Within DFT-r2SCAN, As1 F12 Na2 Sb1 (P-3) is found to have a computed bandgap energy of 6.3 eV.

Li3VS4 (I-42m) was studied in DFT-HSE06, where its computed bandgap energy equals 2.6 eV.

Within rev-vdW-DF2, Cl1 Se1 Ti1 (Pmmn) is found to have a computed bandgap energy of 0.0 eV.

Within DFT-r2SCAN, Al1 Au1 Li1 Sc1 (F-43m) is found to have a computed bandgap energy of 0.5 eV.

Within DFT-r2SCAN, InBP2O8 (I-4) is found to have a computed bandgap energy of 4.6 eV.

Au1 O2 Ra1 (P4/mmm) was studied in r²SCAN+rVV10, where its computed bandgap energy equals 0.0 eV.

Within DFT-HSE06, germanium dichloride (P-3) is found to have a computed bandgap energy of 3.6 eV.

Within HSE06+D3, BrCl (P31) is found to have a computed bandgap energy of 2.9 eV.

bismuth chloride (P6_3/mmc) was studied in r²SCAN+rVV10, where its computed bandgap energy equals 3.5 eV.

KB3N3F (P-6) was studied in DFT-HSE06, where its computed bandgap energy equals 6.0 eV.

F6 Pb2 Zn1 (I4/mmm) was studied in DFT-HSE06, where its computed bandgap energy equals 5.6 eV.

Li1 S2 Sc1 (P3m1) was studied in DFT-HSE06, where its computed bandgap energy equals 3.0 eV.